Q: What does r2SCAN+rVV10 give for ThMg2Ge2 in P-3m1?
A: The electron effective mass for density of states calculations is 0.70 m_0, the lightest principal electron mass is 0.19 m_0, the m*e along the heaviest axis is 0.27 m_0, the energy separation to the next conduction band at the CBM is 1.11 eV, the hole density-of-states effective mass is 1.80 m_0 and the minimum eigenvalue of the hole effective-mass tensor is 0.36 m_0.

In experiments on LiCaGaN2 (monoclinic), the density is 4.042 g/cm³ (173 K, calculated from X-ray cell).
Task: estimate the r²SCAN result for LiCaGaN2 in P21/c.
Answer: ρ_calc 4.10 g/cm³, energy relative to competing phases -42 meV atom⁻¹ and cohesive energy (E_coh) 4.08 eV per atom

Q: What does r²SCAN give for Mg2PdIn2 in P4mm?
A: The E_form is -0.3 eV per atom.

Task: estimate the r2SCAN+rVV10 result for BaTl2Se in P4/mmm.
Answer: ρ_calc 7.78 g/cm³, energy relative to competing phases 100 meV atom⁻¹, cohesive energy (E_coh) 3.51 eV per atom and Fermi-level density of states 0.26 per eV per atom

Q: What does r2SCAN+rVV10 give for KMoO2N in Pbcm?
A: The ρ_calc is 3.61 g/cm³, the energy relative to competing phases is 98 meV atom⁻¹ and the cohesive energy (E_coh) is 5.15 eV per atom.

Q: What does r2SCAN+D4 give for AuICl2 in C2/m?
A: The average volume per atom is 30 Å³ per atom.

Task: estimate the r²SCAN result for Zr2NSe2 in R-3m.
Answer: net spin moment 0.0 μB per atom

Q: What does r²SCAN give for δ′-LiAl3 in Pm-3m?
A: The E_form is -0.1 eV per atom.

Task: estimate the r²SCAN result for Na2Zn2AsP in P4mm.
Answer: ρ_calc 4.04 g/cm³, energy relative to competing phases 14 meV atom⁻¹ and cohesive energy (E_coh) 2.43 eV per atom

Task: estimate the r2SCAN+U result for Li2NiCoO4 in P2/m.
Answer: average volume per atom 8 Å³ per atom

Q: What does r²SCAN give for BaSn5 in P6/mmm?
A: The net spin moment is 0.0 μB per atom.

Q: What does HSE give for CsHf(OH)5 in P-1?
A: The calculated direct gap Eg^dir is 5.85 eV and the calculated band gap in the presence of spin-orbit coupling is 5.84 eV.